DFT results

We ran r²SCAN on an O atom (bonded to 1 In and 3 Zn; 3.62 Å from the defect) at an O vacancy (charge 0; the missing O was bonded to 4 Zn; nearest metals Zn at 1.6 Å, Zn at 1.8 Å, Zn at 1.8 Å, Zn at 2.2 Å and Zn at 2.7 Å) in amorphous In-Zn oxide (In:Zn = 1:5) (remark: not checked against measurements; a learned potential made the glass; it may ionize in a larger cell; with the core hole its sign may differ) and found that its initial-state O 1s core-level shift (CLS) from the mean O binding energy in the defect-free film is 0.13 eV and its initial-state O 1s core-level binding energy shift relative to the same atom in the defect-free structure is -0.08 eV.

When reacted B2H6 (rearranged) on fluorinated monoclinic HfO2(001) surface with 7.6 bridging F atoms per nm² (θ = 0.95 nm⁻²) is calculated with r²SCAN on r²SCAN+rVV10 geometries (remark: one of several forms of this termination; the surface is metastable, as it has a lower form; other products may be lower), the adsorbate-induced vacuum level shift relative to the adsorbate-free surface is 0.41 eV.

We ran r²SCAN on HSE06 geometries on the chromium-zinc pair (Cr_i–Zn_Si) in diamond cubic Si (charge 0, spin 2, about Cs symmetry, nucleus: Zn with 4 Si at 2.28 to 2.53 Å and 1 Cr at 2.45 Å, part of the defect, 2.45 Å from the atom with the most spin) (remark: the isotropic part lacks core polarization) and found that its isotropic part of the zinc-67 hyperfine coupling is -0.44 MHz and its ⁶⁷Zn dipolar hyperfine coupling T (A∥ = a_iso + 2T) is -1.39 MHz.

We ran harmonic transition-state theory on RPBE//rev-vdW-DF2 on the reaction Mo(cyclo[CCHCHCHCHCH])* → Mo* + cyclo[CCHCHCHCHCH]* on Mo(321) precovered with 7.2 C per nm² (1.11 nm² cell) (remark: the surface itself rearranges; the layer rearranges into a higher form than its reference, and a lower one may exist; the barrier may be far too high, as the path may not begin at the reactant's lowest pose) and found that its log10(k_1/s⁻¹), forward step, T = 200 °C is -1.5, its log10(k_1/s⁻¹), forward step, T = 300 °C is 1.2 and its log10(k_1/s⁻¹), forward step, T = 400 °C is 3.1.

When the vacancy-hafnium pair (V_Al–Hf_Al) in theta-Al2O3 (lowest formation energy configuration for each q) is calculated with HSE06 (remark: the spin is unsure; the supercell may bias an open shell's anisotropy; not checked against measurements), the ΔE^f (q = 0, hydrostatic, ΔV/V_0 = -1.5%) is 128 meV, the ΔE^f (q = 0, hydrostatic, ΔV/V_0 = +1.5%) is -130 meV, the change in defect formation energy at -2% biaxial strain in the (001) plane for charge state 0 is 250 meV, the change in defect formation energy at +2% biaxial strain in the (001) plane for charge state 0 is -362 meV, the change in defect formation energy at -1% strain under uniaxial stress along [100], charge state 0 is 198 meV and the change in defect formation energy at +1% strain under uniaxial stress along [100], charge state 0 is -193 meV.

We ran HSE06 ΔSCF on an O atom (bonded to 4 Al at 1.79 to 2.08 Å; 2.5 Å from the defect's centre; 2.9 Å into the amorphous Al2O3 from the interface) at an O vacancy (charge +2; 3.5 Å into the amorphous Al2O3 from the interface) in a stack of (001)Ge/Al2O3 structure (remark: atoms' shifts narrowly missed their lab check; one small model of the interface; includes a wider rearrangement of the stack) and found that its O 1s XPS peak shift toward higher binding energy from the average position inside the amorphous Al2O3 before the defect is introduced is 1.39 eV.

We ran r²SCAN ΔSCF on a titanium atom occupying an aluminum lattice site (Ti_Al) in cubic AlAs (charge +1, atom: Al with 4 As at 2.45 to 2.50 Å, 4.0 Å from the defect) (remark: such values missed their lab check, which had only other elements; one k-point can split like atoms by about 0.3 eV) and found that its ΔBE(Al 2p) vs. defect-free bulk is 0.35 eV, its initial-state component of the aluminum 2p XPS chemical shift, referenced to the defect-free host is 0.37 eV and its core-hole screening component of the aluminum 2p XPS chemical shift vs. the defect-free crystal is -0.02 eV.

We ran HSE06 ΔSCF on r²SCAN+rVV10 geometries on a Zr atom (in C9H24N3Zr; bonded to 3 N, and to 3 O of the surface) of the adsorbed product of the step O-H* + Zr(NEtMe)4 → O-Zr(NEtMe)3* + HNEtMe on hydroxylated monoclinic ZrO2(001), with 7.5 bridging OH per nm² (coverage 0.93 per nm²) (remark: its lab check passed, but had no case like this; its calibration, in a metal, may not carry over; the product may have lower forms; less sure for a transition metal in a compound) and found that its Zr 3d5/2 core-level binding energy (CLBE, from the surface's pre-adsorption vacuum level, aligned to one measured peak) is 185.70 eV.

We ran HSE06 on r²SCAN+rVV10 geometries on wurtzite-type GaN with strontium substituted on 4.17% and zirconium on 4.17% of the cation sites (zero external stress, random alloy modelled by one Ga44Sr2Zr2N48 SQS) (remark: this method missed its lab check) and found that its calculated bandgap (counting any defect levels) is 2.9 eV.

We ran RPBE//r²SCAN+rVV10 on the reaction O-SnMe3* + H2O → O-SnMe2(OH)* + CH4 (co-reactant's ligand exchange; following O-H* + SnMe4 → O-SnMe3* + CH4; the grafted Sn is bonded to one O of the surface) on hydroxylated wurtzite ZnO(0001) with 5.6 bridging OH/nm² (in-plane supercell area 1.08 nm²) (remark: r2SCAN+rVV10 missed its lab check on barriers; a higher saddle may lie on the way; the barrier may be largely the molecule's release from another site; the polar slab has an unscreened field; the saddle covers only a later part of the step) and found that its ΔE‡ (from the adsorbed state) is 1.36 eV and its apparent activation energy (TS relative to the separated reactants) is 0.58 eV.

We ran r²SCAN+rVV10 on a loss peak (mostly the antisymmetric C-H stretch of CH3 bonded to Si) in the infrared difference spectrum (after less before, reacting groups only, field normal to the surface, 20 cm-1 line width) of the step O-SiMe3* + ZnEt2 → O-ZnEt* + SiMe3Et (earlier: SiMe3(NMe2) binds at O-H and loses NMe2 as HNMe2) on OH-terminated α-cristobalite SiO2(101) with 4.9 single Si-OH groups per nm² (1.6 nm² per periodic cell) (remark: such values missed their lab check in r2SCAN+rVV10; the product may have lower forms) and found that its harmonic vibrational wavenumber ν̃ is 3097 1/cm.

We ran r²SCAN+rVV10 on the reaction H2(g) + C2H5* → H* + C2H6(g) (exchange with a surface group; the molecule's H atom bonds to the surface group's C atom, and the rest of the molecule stays on the surface) at a surface Ga atom on otherwise clean GaN(10-10) surface (neighbouring N capped by H, 1.32 nm² simulation cell) and found that its Bader charge on the reacting Ga atom in the transition state is 1.63 e and its Bader charge on the reacting C atom in the transition state is -0.39 e.